EAM (force field) run on TaWMo (Fmm2), +3% uniaxial strain along [100] finished: E_strained − E_unstrained = 11.47 meV per atom, uniaxial normal stress (compression negative) = 7.235 GPa
r2SCAN run on double perovskite Ba2NiWO6 finished: magnetic moment per atom = 0.20 μB/atom